DFT results

Crystal  Space group  Case  Functional  Remark  Result
beta-silicon nitride  P6$_3$/m  ($\mathrm{C_{Si}}$ + $\mathrm{C_{Si}}$) complex, net magnetization 0 μB (q = 0), 1 μB (q = -1), metastable geometry for q = -1  DD-r²SCAN  one charge is never the lowest (negative U); the pair isn't bound at some charges  trap level E$_t$ − E$_v$ (0/-1) 4.23 eV; trap depth E$_c$ − E$_t$ (0/-1) 2.72 eV
rhombohedral bismuth(III) selenide  -  vanadium dopant on a Bi site  r²SCAN+rVV10 with HSE06 band edges  spin-orbit coupling matters here, and is left out; less sure for a partly filled d or f shell; a charge may not be stable; this method missed its lab check  trap level E$_t$ − E$_v$ (+1/0) 0.10 eV; trap depth E$_c$ − E$_t$ (+1/0) 0.71 eV
monoclinic IGZO  P2/m  ($\mathrm{N_{O}}$ + $\mathrm{Sn_{In}}$) complex, ordered cation sublattice, In site [6 O, avg. 2.19 Å] and O site [1 Ga + 3 In, avg. 2.15 Å], net moment 1 μB (charge +1) and 0 μB (charge 0)  HISS  the pair isn't bound at some charges; this method missed its lab check  trap level E$_t$ − E$_v$ (+1/0) 1.57 eV; trap depth E$_c$ − E$_t$ (+1/0) 2.48 eV
cubic MgZn$_3$Se$_4$  P$\bar{4}$3m  $\mathrm{Sb_{Se}}$ center, alloy with ordered site occupancies  r²SCAN with HSE06 band edges  a charge may not be stable; an unsure finite-size correction; the host's gap may be too narrow; this method missed its lab check  trap level E$_t$ − E$_v$ (+4/+3) 0.06 eV; trap depth E$_c$ − E$_t$ (+4/+3) 2.58 eV
cubic diamond (carbon)  -  ($\mathrm{S_{C}}$ + $\mathrm{S_{C}}$) complex, lowest-energy configuration for each charge state  r²SCAN  -  trap level E$_t$ − E$_v$ (+2/+1) 2.14 eV; pressure derivative of the (+2/+1) level position above the valence-band maximum -13 meV/GPa; shift per unit pressure of the (+2/+1) trap depth measured from the conduction band edge, E$_C$ − E$_T$ 18 meV/GPa
cubic BAs  -  Cu on B's site, in its lowest form at each charge  DD-r²SCAN  the spin is unsure; not checked against measurements  trap level E$_t$ − E$_v$ (0/-1) 0.46 eV; pressure derivative of the (0/-1) level position above the valence-band maximum 0 meV/GPa; shift per unit pressure of the (0/-1) trap depth measured from the conduction band edge, E$_C$ − E$_T$ -6 meV/GPa
stibnite antimony sulfide  -  $\mathrm{As_{i}}$ center  HSE  a lower state may be missing; a charge may not be stable; an unsure finite-size correction; this method missed its lab check  trap level E$_t$ − E$_v$ (+5/+3) 0.21 eV; trap depth E$_c$ − E$_t$ (+5/+3) 1.62 eV
α-arsenic tritelluride  -  $\mathrm{Pd_{As}}$ center, 4i lattice site, nearest-neighbour shell of 6 Te atoms, mean separation 2.87 Å  r²SCAN+rVV10 with HSE06 band edges  spin-orbit coupling matters here, and is left out; less sure for a partly filled d or f shell; this method missed its lab check  trap level E$_t$ − E$_v$ (+1/0) 0.52 eV; trap depth E$_c$ − E$_t$ (+1/0) 0.24 eV